DFT results

Calculations on a (100) film of MnP (about 8 Å thick) with DFT (PBEsol) yield a DOS near EF (about ±0.2 eV) of 0.871 states/eV per atom, a spin polarization near EF of -6.90 % and a largest on-site spin moment of 2.064 μ_B.

With DFT (PBEsol), we obtain for the (100) surface of FeNiB2 in Pmn21 (4.6 Å film) (remark: doubtful) a DOS near EF (about ±0.2 eV) of 0.465 states/eV per atom.

Calculations on alpha-tungsten monoboride with DFT (r2SCAN) yield a DOS near EF (about ±0.2 eV) of 0.290 states/eV per atom.

With r²SCAN+SOC, we obtain for a sheet of ZrTiSe4 in P2/m (2 layers) (remark: doubtful) a DOS near EF (about ±0.2 eV) of 0.103 states/eV per atom.

With DFT (PBEsol), we obtain for TmZn in Pm-3m a DOS near EF (about ±0.2 eV) of 5.516 states/eV per atom, an average electron speed at the Fermi level of 0.640 10⁵ m/s, a spin polarization near EF of -90.02 % and a largest on-site spin moment of 1.311 μ_B.

With optB88-vdW, we obtain for a (0001) film of Ru (ruthenium) (thickness: approx. 11 Å) a DOS near EF (about ±0.2 eV) of 1.173 states/eV per atom.

With DFT (PBE), we obtain for the (110) surface of CoAu in P4/mmm (9.8 Å film) a DOS near EF (about ±0.2 eV) of 1.353 states/eV per atom, a spin polarization near EF of -77.59 % and a largest on-site spin moment of 1.922 μ_B.

With DFT (PBEsol), we obtain for the TlCu2Se2 (100) surface in I4/mmm (7.6 Å slab) a DOS near EF (about ±0.2 eV) of 0.542 states/eV per atom.